Within PET-MAD-S 1.6 (machine-learned potential), rutile TaO2 (+0.5% biaxial strain in the (001) plane) is found to have an energy difference ΔE with respect to the unstrained lattice of 0.706 meV atom⁻¹ and an average in-plane stress (tensile positive) of 1.952 GPa.
Within PBE, GeSiO4 [C2] (-3.6% biaxial strain in the (001) plane) is found to have an energy difference ΔE with respect to the unstrained lattice of 9.436 meV atom⁻¹ and an average in-plane stress (tensile positive) of -2.724 GPa.
Zn4InScO7 [P63/mmc] (+3% biaxial strain in the (0001) plane) was studied in r2SCAN (remark: doubtful), where its energy difference ΔE with respect to the unstrained lattice equals 19.21 meV atom⁻¹.
Within CHGNet 0.3.0+D3(BJ) (machine-learned potential), InAlN2 [P3m1] (+0.8% biaxial strain in the (0001) plane) is found to have an energy difference ΔE with respect to the unstrained lattice of 1.269 meV atom⁻¹ and an average in-plane stress (tensile positive) of 1.933 GPa.
Within SevenNet-l3i5 (machine-learned potential), CuGa2Al3O8 [Cm] (+1.12% shear strain between [001] and [010]) is found to have an energy difference ΔE with respect to the unstrained lattice of -0.112 meV atom⁻¹ and a shear stress τ of 0.596 GPa.
Within SevenNet-l3i5 (machine-learned potential), Mo6Co7 [R-3m] (+1.6% biaxial strain in the (0001) plane, other dimensions held) is found to have an energy difference ΔE with respect to the unstrained lattice of 12.27 meV atom⁻¹ and an average in-plane stress (tensile positive) of 9.354 GPa.
Within MACE-MPA-0 (machine-learned potential), B3Sb2As [Imm2] (-1.5% biaxial strain in the (001) plane) is found to have an energy difference ΔE with respect to the unstrained lattice of 3.705 meV atom⁻¹ and an average in-plane stress (tensile positive) of -2.352 GPa.
W2IrPt [Pmm2] (-0.75% biaxial strain in the (100) plane) was studied in PET-MAD-S 1.6 (machine-learned potential), where its energy difference ΔE with respect to the unstrained lattice equals 3.016 meV atom⁻¹ and its average in-plane stress (tensile positive) equals -4.403 GPa.
AgCuAl2 [P-6m2] (-1.5% biaxial strain in the (0001) plane) was studied in EAM (force field) (remark: doubtful: it relaxed to a cell whose proportions differ from the given one's by over 8%), where its energy difference ΔE with respect to the unstrained lattice equals 4.421 meV atom⁻¹ and its average in-plane stress (tensile positive) equals -3.086 GPa.
Within PET-OMat-S+D3(BJ) (machine-learned potential), Mo2SSe2Te [Pm] (-2% uniaxial strain along [010]) is found to have an energy difference ΔE with respect to the unstrained lattice of 4.035 meV atom⁻¹ and a uniaxial stress σ (positive in tension) of -3.256 GPa.
Within PBE, a sheet of SnCuO2 (+0.8% uniaxial strain along a shortest lattice vector) is found to have an energy difference ΔE with respect to the unstrained lattice of 0.415 meV atom⁻¹ and a 2D uniaxial stress σ (positive in tension) of 0.439 N/m.
Within PBE+D3(BJ), 1T-HfS2 [P-3m1] (+3% biaxial strain in the (0001) plane, other dimensions held) is found to have an energy difference ΔE with respect to the unstrained lattice of 19.29 meV atom⁻¹ and an average in-plane stress (tensile positive) of 4.630 GPa.
Within r2SCAN, Al2PAs [R3m] (-1.2% biaxial strain in the (0001) plane) is found to have an energy difference ΔE with respect to the unstrained lattice of 3.754 meV atom⁻¹ and an average in-plane stress (tensile positive) of -2.323 GPa.
GaAlNP [P3m1] (-3% biaxial strain in the (10-10) plane, other dimensions held) was studied in r²SCAN+rVV10, where its energy difference ΔE with respect to the unstrained lattice equals 27.49 meV atom⁻¹ and its average in-plane stress (tensile positive) equals -10.19 GPa.
Within EDIP (force field), SiC [P3m1] (-3% biaxial strain in the (10-10) plane) is found to have an energy difference ΔE with respect to the unstrained lattice of 29.70 meV atom⁻¹ and an average in-plane stress (tensile positive) of -15.77 GPa.
Hf2ZrTiO8 [P2] (-0.8% uniaxial strain along [001]) was studied in PBEsol, where its energy difference ΔE with respect to the unstrained lattice equals 0.228 meV atom⁻¹ and its uniaxial stress σ (positive in tension) equals -0.707 GPa.